First-principles data

(111) In surface (space group Im-3m, cubic), film thickness 9.7 Å; DFT (PBE) (remark: doubtful); density of states within about 0.2 eV of the Fermi level: 0.413 states/eV per atom
CoNiSi4 (space group R-3m), (11-20) surface, 5.7 Å film; vdW-DF-C09; density of states within about 0.2 eV of the Fermi level: 0.572 states/eV per atom
B19 TiPt (space group Pmma), (001) surface, 14.5 Å film; DFT (PBEsol); density of states within about 0.2 eV of the Fermi level: 1.009 states/eV per atom
(001) Ni surface, film thickness 8.7 Å; DFT (PBE); density of states within about 0.2 eV of the Fermi level: 1.626 states/eV per atom; spin polarisation near the Fermi level: -79.55 %; largest spin moment on one atom: 0.735 μB
(100) TiMo3CN surface (space group Imm2, orthorhombic), film thickness 8.5 Å; DFT-LDA; density of states within about 0.2 eV of the Fermi level: 0.792 states/eV per atom
(110) RhNiAl2 surface (space group P4/mmm, tetragonal), film thickness 4.1 Å; DFT (PBEsol); density of states within about 0.2 eV of the Fermi level: 0.564 states/eV per atom
HfZrN2 (space group P4/mmm), (110) surface, 9.0 Å film; DFT-LDA; density of states within about 0.2 eV of the Fermi level: 0.408 states/eV per atom
TiS2 (space group P-3m1), sheet, 2 layers; LDA (VWN) (remark: doubtful); density of states within about 0.2 eV of the Fermi level: 0.161 states/eV per atom